Computed values

crystal; space group; system; functional; remark; result
SnSTe; R3m; neutral vacancy on the S sublattice (VS) (site 1 of 2), 24-atom supercell, referenced to the pure elements; GGA-PBEsol; -; formation energy 1.20 eV
HgCd5S3Se3; Cm; -; LDA; doubtful: the gap is so narrow that the bands may be inverted; hole mass (harmonic mean over directions) 0.107 m_e
NiMn2Cr; Fm-3m; Au substituting for Ni (AuNi), 1 of 8 replaced; BEEF-vdW; doubtful; "density of states within about 0.4 eV of the Fermi level 1.113 states/eV per atom; spin polarisation near the Fermi level -33.83 %; net spin moment of the cell 33.44 μB; largest spin moment on one atom 2.638 μB"
SnCuHf; P31m; Au substituting for Cu (AuCu), 1 of 9 replaced; PET-MAD-S 1.6 (machine-learned potential); -; substitution energy -0.01 eV